DFT results

transition-state theory on r²SCAN+rVV10 gives the reaction C5H13O2Si* → C3H7* + C2H6O2Si* at a full inhibitor layer of trimethoxy(propyl)silane (bound by Si(nPr)(OMe)3 → SiC5H13O2* + CH3O*; 1.3 per nm²) on bare C54 TiSi2(001) surface (1.57 nm² cell) (remark: this method missed its lab check on layers' densities and losses; the slab has a lower form) an Arrhenius parameter Ea for the forward rate constant at 250 °C of 1.86 eV, a forward Arrhenius parameter lg(A/s⁻¹) at 250 °C of 13.2, a log10(kf/s⁻¹) at 250 °C of -4.7 and a base-10 logarithm of the per-site forward rate in s⁻¹ at 250 °C, assuming no reverse reaction of -4.7.

transition-state theory on ωB97M-V//r²SCAN+rVV10 predicts that the reaction C2H6ClOSi* + H* → C2H7ClOSi at a full inhibitor layer of dichlorodimethylsilane (bound by SiMe2Cl2 + H* → SiC2H6Cl* + HCl; 3.6 per nm²) on amorphous Al2O3 with 7.2 OH per 100 Å² of surface (1.11 nm² cell) (remark: r2SCAN+rVV10 missed its lab check on layers' densities and losses; one patch of a glass that a learned potential made; the slab has a lower form) has an Arrhenius parameter Ea for the forward rate constant at 250 °C of 0.66 eV, a log10(kf/s⁻¹) at 250 °C of 6.5, a log10 of the reverse rate constant in s⁻¹ at 250 °C of 11.9, an Arrhenius activation energy for product desorption into the gas phase at 250 °C of 0.79 eV and a log10(k_des/s⁻¹) of the gaseous product at 250 °C of 11.1.